First-principles data

When KCuFeCl₅ (C2/c, monoclinic) is calculated with r2SCAN+U+rVV10 shifted to the HSE06 gap, the refractive index at 589 nm (along b) is 1.39, the refractive index at 589 nm (at 19° from c) is 1.68 and the refractive index at 589 nm (at 37° from a) is 1.82.